DFT results

- C-substituted AlAs (F-43m, As-site dopant fraction 6.25%, dopant concentration 1.4×10²¹ cm⁻³), periodically repeated neutral dopants, lattice constants fixed at the undoped r2SCAN values, no SOC: HSE06 on r²SCAN geometries (remark: not checked against measurements) number of free holes per dopant atom 1, calculated intrinsic band gap of the host material 2.085 eV
- P-site-doped GaP (F-43m) with 7.7×10²⁰ C atoms per cm³ (3.12% of that sublattice), periodically repeated neutral dopants, lattice constants fixed at the undoped r2SCAN values, no SOC: HSE06 on r²SCAN geometries (remark: not checked against measurements) number of free holes per dopant atom 1, calculated intrinsic band gap of the host material 2.262 eV
- 2H-MoTe2 (space group P63/mmc) with V replacing 2% of the Mo atoms (2.6×10²⁰ cm⁻³), bulk layered material, ordered neutral dopants, lattice constants fixed at pristine r2SCAN+rVV10 values, SOC neglected: r²SCAN on r²SCAN+rVV10 geometries (remark: not checked against measurements) number of free holes per dopant atom 1
- P-site-doped BP (F-43m) with 6.7×10²⁰ Si atoms per cm³ (1.56% of that sublattice), periodically repeated neutral dopants, lattice constants fixed at the undoped r2SCAN values, no SOC: LAK on r²SCAN geometries (remark: not checked against measurements) number of free holes per dopant atom 1
- Ga-site-doped GaSb (F-43m) with 2.7×10²⁰ Be atoms per cm³ (1.56% of that sublattice), neutral dopants in a periodic supercell, lattice constants fixed at the undoped r2SCAN+rVV10 values, without SOC: TASK on r²SCAN geometries (remark: not checked against measurements) number of free holes per dopant atom 1
- Cd-substituted SiGe (F-43m, Ge-site dopant fraction 6.25%, dopant concentration 1.5×10²¹ cm⁻³), ordered-alloy model without spin-orbit coupling, periodic arrangement of neutral dopant atoms, undoped bulk r2SCAN cell dimensions: HSE06 on r²SCAN geometries (remark: not checked against measurements) number of free holes per dopant atom 2, calculated intrinsic band gap of the host material 1.091 eV
- Sb-site-doped AlSb (F-43m) with 2.7×10²⁰ C atoms per cm³ (1.56% of that sublattice), neutral dopants in a periodic supercell, lattice constants fixed at the undoped r2SCAN+rVV10 values, without SOC: TASK on r²SCAN geometries (remark: not checked against measurements) number of free holes per dopant atom 1
- GaSb (F-43m) with Ge on 3.12% of the Sb sites (5.5×10²⁰ cm⁻³), periodic array of neutral dopants, at the undoped r2SCAN+rVV10 lattice, no spin-orbit coupling: TASK on r²SCAN geometries (remark: not checked against measurements) number of free holes per dopant atom 1
- As-substituted ZnSe (F-43m, Se-site dopant fraction 6.25%, dopant concentration 1.4×10²¹ cm⁻³), periodically repeated neutral dopants, lattice constants fixed at the undoped r2SCAN values, no SOC: HSE06 on r²SCAN geometries (remark: not checked against measurements) number of free holes per dopant atom 1, calculated intrinsic band gap of the host material 2.377 eV
- Ga-site-doped GaSb (F-43m) with 5.5×10²⁰ Be atoms per cm³ (3.12% of that sublattice), neutral dopants in a periodic supercell, lattice constants fixed at the undoped r2SCAN+rVV10 values, without SOC: TASK on r²SCAN geometries (remark: not checked against measurements) number of free holes per dopant atom 1
- P-site-doped GaP (F-43m) with 7.7×10²⁰ Ge atoms per cm³ (3.12% of that sublattice), periodically repeated neutral dopants, lattice constants fixed at the undoped r2SCAN values, no SOC: LAK on r²SCAN geometries (remark: not checked against measurements) number of free holes per dopant atom 1
- Ca-substituted InP (F-43m, In-site dopant fraction 6.25%, dopant concentration 1.2×10²¹ cm⁻³), neutral dopants in a periodic supercell, lattice constants fixed at the undoped r2SCAN+rVV10 values, without SOC: HSE06 on r²SCAN geometries (remark: not checked against measurements) number of free holes per dopant atom 1, calculated intrinsic band gap of the host material 1.389 eV
- Ge-site-doped SiGe (F-43m) with 7.3×10²⁰ Zn atoms per cm³ (3.12% of that sublattice), ordered-alloy model without spin-orbit coupling, periodic arrangement of neutral dopant atoms, undoped bulk r2SCAN cell dimensions: HSE06 on r²SCAN geometries (remark: not checked against measurements) number of free holes per dopant atom 2, calculated intrinsic band gap of the host material 1.091 eV